We ran r2SCAN on CaZn2(PO4)2 (P-1) (temperature: 50, grain: 3) and found that its max. principal κ_L (50 K, BTE, r2SCAN) is 37.70 W/(m K), its isotope-pure κ_ph at T = 50 K, averaged over directions (BTE, r2SCAN) is 31.93 W/(m K), its four-phonon contribution to the total scattering rate of heat-carrying phonons at 50 K (BTE, r2SCAN) is 4.8 %, its thermal-conductivity-weighted median phonon mean free path at 50 K from r2SCAN BTE calculations is 797.1 nm, its κ_L along a at 50 K (BTE, r2SCAN) is 37.06 W/(m K) and its lattice thermal cond. κ_latt ∥ b (T = 50 K, r2SCAN, Boltzmann eq.) is 26.89 W/(m K).
When Cs2HfS3 (Cmcm) (temperature: 50) is calculated with r2SCAN+rVV10, the max. principal κ_L (50 K, BTE, r2SCAN) is 4.28 W/(m K), the isotope-pure κ_ph at T = 50 K, averaged over directions (BTE, r2SCAN) is 3.49 W/(m K), the four-phonon contribution to the total scattering rate of heat-carrying phonons at 50 K (BTE, r2SCAN) is 4.7 %, the thermal-conductivity-weighted median phonon mean free path at 50 K from r2SCAN BTE calculations is 114.9 nm, the κ_L along a at 50 K (BTE, r2SCAN) is 2.82 W/(m K) and the lattice thermal cond. κ_latt ∥ b (T = 50 K, r2SCAN, Boltzmann eq.) is 3.33 W/(m K).